Simulation summary

[DFT-PBEsol] monoclinic Ti2NbC2 (#15), dilute F impurity: solution energy of F on the C site = -2.83 eV, E_sol(F_C) at the solubility limit = 1.65 eV, relaxation volume of F on the C site = 0.5 Å³